Calculated properties

| Formula | Symmetry | System | Theory | Remark | Isotropic ⁷³Ge hyperfine coupling a [MHz] | Axial ⁷³Ge hyperfine coupling b (A∥ = a + 2b) [MHz] |
|---|---|---|---|---|---|---|
| zinc-blende SiGe | F-43m | C–vacancy complex (C_Si–V_Si), an ordered alloy, charge -1, spin 1/2, about Cs symmetry, nucleus: Ge with 3 Si at 2.41 to 2.44 Å, with the most spin, mean of 2 alike | r²SCAN on HSE06 geometries | the ground state is unsure; may be spin-contaminated; the isotropic part lacks core polarization | -137 | -12.2 |
| rutile GeO2 | - | substitutional Al impurity at the Ge site, charge 0, spin 1/2, about Cs symmetry, nucleus: Ge with 6 O at 1.83 to 1.98 Å, 1.98 Å from the atom with the most spin | DD-PBE0 on HSE06 geometries | the isotropic part lacks core polarization | 6.56 | 0.26 |
| diamond-cubic Ge | Fd-3m | monovacancy, at the measured lattice, charge -3, spin 1/2, about C1 symmetry, nucleus: Ge with 4 Ge at 2.46 to 2.54 Å, 5.57 Å from the atom with the most spin | r²SCAN on HSE06 geometries | probably depends on the cell's size; sensitive to the k-mesh; rough, as it's sensitive to the k-mesh; the isotropic part lacks core polarization | -24.5 | -3.23 |
| α-quartz SiO2 | P3221 | C on O's site next to Ge on Si's site, charge -1, spin 1/2, about C1 symmetry, nucleus: Ge with 3 O at 1.78 Å and 1 C at 1.82 Å, part of the defect, 1.82 Å from the atom with the most spin | PBEsol on HSE06 geometries | the isotropic part lacks core polarization | 30.1 | -2.00 |